Calculated properties

| crystal | space group | method | shear modulus (Hill average) [GPa] | Young's modulus (Hill average) [GPa] | Poisson's ratio (Hill average) | longitudinal speed of sound in a polycrystal [km/s] | transverse speed of sound in a polycrystal [km/s] | elastic Debye temperature [K] |
|---|---|---|---|---|---|---|---|---|
| Cs2NaInI4 (cesium sodium indium iodide) | P2/m, #10 | PET-MAD-S 1.6 (machine-learned potential) | 5.93 | 15.34 | 0.292 | 2.229 | 1.207 | 111.6 |
| Rb2LaBiTe4 (rubidium lanthanum bismuth telluride) | P2/m, #10 | PET-MAD-S 1.6 (machine-learned potential) | 15.40 | 39.11 | 0.270 | 3.023 | 1.697 | 164.5 |